First-principles data

With vdW-DF2, we obtain for the (11-20) surface of Sr2YSbO6 in R-3 (8.8 Å film) an electron affinity (EA) of 3.40 eV. With r²SCAN, we obtain for the (101) surface of copper cobalt bromide Cu$_2$CoBr$_4$ in I$\bar{4}$2m, #121 (t$_{film}$ = 4.9 Å) an electron affinity (EA) of 4.45 eV. Calculations on the MgCd$_2$S$_2$Te (11$\bar{2}$0) surface in P3m1, #156 (t$_{film}$ = 10.6 Å) with PBEsol+D3 yield an electron affinity (EA) of 3.78 eV. Calculations on the SrSbS$_2$I (010) surface in P2$_1$/m, #11 (t$_{film}$ = 10.5 Å) with HISS yield an electron affinity (EA) of 3.15 eV. Calculations on the MgCd$_2$SSe$_2$ (100) surface in Cmc2$_1$, #36 (t$_{film}$ = 18.9 Å) with HSE03 yield an electron affinity (EA) of 4.13 eV. Calculations on a slab model of the (100) surface of indium phosphide InP (about 14 Å thick, with antimony in place of the outermost phosphorus) with r²SCAN yield an electron affinity (EA) of 3.83 eV. Calculations on a sheet of Zr3S2Se4 with LDA yield an electron affinity (EA) of 5.42 eV. Calculations on a two-dimensional (2D) nanosheet of ordered InSe$_{0.5}$S$_{0.5}$ in Pmn2$_1$, #31 (2-layer-thick film) with HSE06+D3 yield an electron affinity (EA) of 4.28 eV. Calculations on a neutral tellurium antisite on the selenium site (TeSe) (site 4 of 8) in a sheet of ordered MoSe$_{1.6}$Te$_{0.4}$ (30-atom simulation cell) with LDA (remark: doubtful) yield an electron affinity (EA) of 3.90 eV. Calculations on the (010) surface of ZnSnAsSb in Cc (4.3 Å film) with HSE06 yield an electron affinity (EA) of 4.08 eV. With PBEsol, we obtain for the (010) surface of Pb4SSeTe2 in Cm (6.6 Å film) an electron affinity (EA) of 4.07 eV. Calculations on a slab model of the (11$\bar{2}$0) surface of scandium copper oxide ScCuO$_2$ (~10 Å thick) with HSEsol yield an electron affinity (EA) of 1.42 eV. With rVV10, we obtain for a sheet of RuI3 in P-31m (1 layer) an electron affinity (EA) of 5.29 eV. Calculations on the (001) surface of Ca2ZnO3 in Immm (14.5 Å film) with r2SCAN+D3(BJ)-ATM yield an electron affinity (EA) of 1.13 eV. With PBEsol, we obtain for a (11-20)-oriented surface of KLi2AsBr6 in R-3, no. 148 (13.4 Å thick) an electron affinity (EA) of 4.01 eV. Calculations on the ordered Si$_{0.5}$Sn$_{0.5}$ (001) surface in P4$_3$22, #95 (slab thickness 7.4 Å, H-passivated) with HSE06 yield an electron affinity (EA) of 3.40 eV.